formula & space group & functional & formation enthalpy [eV/atom] \\
\hline
ZrNbC2 & R-3m & r2SCAN & -0.84 \\
Rb5TlO4 & P21/m, #11 & r2SCAN & -1.19 \\
Ta4OsC3 & P63/mmc, #194 & PBE & -0.49 \\
Ti3MoAl4 & I4/mmm, #139 & r2SCAN & -0.40 \\